DFT results

We ran HSE on vanadium substituting for cobalt in D019 WCo3 (site fraction 1/18) and found that its electronic DOS in a window of about ±0.4 eV centered on the Fermi energy is 0.366 states/eV per atom, its electron spin polarization in an energy window around E_F is 31.59 % and its maximum spin magnetic moment on a single atom is 1.470 μB.
When Ca2AuBi in Fm-3m is calculated with LAK (remark: doubtful: it includes the strain energy of another functional's geometry), the formation enthalpy is -0.8 eV per atom.
When the (010) monoclinic Ag5SnSe6 surface in C2/m (film thickness 11.6 Å) is calculated with GGA-PBEsol, the surface energy is 0.5 J m-2.
We ran SOGGA on a neutral silver vacancy defect (next to 5 Ag and 7 Pd) in orthorhombic Pd7Ag5 in Pmm2 (Pd-rich limit, 36-atom supercell) (remark: doubtful: it includes the strain energy of another functional's geometry) and found that its defect formation energy is 1.8 eV.
We ran GGA-PBEsol on hexagonal Y3NiZn2Al3 in P-62m and found that its compression modulus is 84 GPa.
We ran GGA-PBEsol on the (100) tetragonal LaAuZn2Ge surface in I4mm (film thickness 8.5 Å) and found that its E_vac − E_F is 3.6 eV.
We ran MS-PBEl on Ge substituting for Ga in GaAl5 in P-3m1 (1 in 4) and found that its energy of substitution is 0.3 eV.
When orthorhombic Ba4Cu2O4IClBr2 in Amm2 is calculated with DFT-LDA (remark: doubtful: it relaxed to a cell whose proportions differ from the given one's by over 8%), the formation enthalpy is -2.3 eV per atom.
When a sheet of HfZrV2S8 in C2/m (2 layers) is calculated with r²SCAN, the ionization potential is 6.3 eV.
When orthorhombic copper germanate in Pmma is calculated with r²SCAN+D3(BJ) (remark: not the ground state), the maximum spin magnetic moment on a single atom is 0.682 μB.
We ran DFT-LDA on Cu substituting for Zn in TiZnIn2 in P4/mmm (1 in 8) and found that its electronic DOS in a window of about ±0.4 eV centered on the Fermi energy is 0.411 states/eV per atom.
When the (110) tetragonal TaRh5Ga4 surface in P4/mmm (film thickness 4.1 Å) is calculated with HSE, the calculated energy band gap is 0.0 eV.